Simulation summary

HfO$_{2}$ in #29, defect pair of O-site C and Hf-site La, charge 0, spin 1/2, on the O site with 4 Hf at a mean 2.18 Å, about C1 symmetry, nucleus: O with 4 Hf at 2.13 to 2.40 Å, 2.52 Å from the atom with the most spin
functional: PBEsol on HSE06 geometries
remark: the electron may be partly the host's own
¹⁷O hyperfine coupling (A$_{xx}$ + A$_{yy}$ + A$_{zz}$)/3: -18.5 MHz
¹⁷O anisotropic HFCC A$_{aniso}$ (A∥ = A$_{iso}$ + 2A_aniso): -8.24 MHz
¹⁷O quadrupolar coupling constant C$_{Q}$: -0.88 MHz
net unpaired spin inside the atomic Voronoi polyhedron: 0.054 electrons

sapphire (Al$_{2}$O$_{3}$), Al-site Os, charge +2, spin 3/2, about C3 symmetry, nucleus: O with 4 Al at 1.79 to 1.98 Å, 3.81 Å from the atom with the most spin, mean of 3 alike
functional: HSE06
¹⁷O hyperfine coupling (A$_{xx}$ + A$_{yy}$ + A$_{zz}$)/3: -1.13 MHz
¹⁷O anisotropic HFCC A$_{aniso}$ (A∥ = A$_{iso}$ + 2A_aniso): -0.45 MHz
¹⁷O quadrupolar coupling constant C$_{Q}$: 2.27 MHz
quadrupolar asymmetry parameter η$_{Q}$: 0.47
net unpaired spin inside the atomic Voronoi polyhedron: 0.005 electrons
PAW-sphere p spin population of the atom: 0.004 electrons

monoclinic ZrO$_{2}$ in #14, defect pair of Zr-site Hf and Zr-site Ta, charge 0, spin 1/2, about C1 symmetry, nucleus: O with 1 Ta at 2.15 Å and 3 Zr at 2.18 to 2.29 Å, 2.15 Å from the atom with the most spin
functional: r2SCAN on HSE06 geometries
remark: in a test radical the isotropic part was over 25% off the all-electron value
¹⁷O hyperfine coupling (A$_{xx}$ + A$_{yy}$ + A$_{zz}$)/3: -2.10 MHz
¹⁷O anisotropic HFCC A$_{aniso}$ (A∥ = A$_{iso}$ + 2A_aniso): -3.95 MHz

HfZrO$_{4}$ in #7, defect pair of Hf-site Ti and H at an interstitial site, polar orthorhombic phase, Hf and Zr in alternate (001) planes, charge -2, spin 1/2, about C1 symmetry, nucleus: O with 1 Ti at 2.13 Å, 2 Zr at 2.14 to 2.25 Å and 1 Hf at 2.23 Å, 2.13 Å from the atom with the most spin
functional: r2SCAN on HSE06 geometries
remark: in a test radical the isotropic part was over 25% off the all-electron value
¹⁷O hyperfine coupling (A$_{xx}$ + A$_{yy}$ + A$_{zz}$)/3: 0.88 MHz
¹⁷O anisotropic HFCC A$_{aniso}$ (A∥ = A$_{iso}$ + 2A_aniso): -1.88 MHz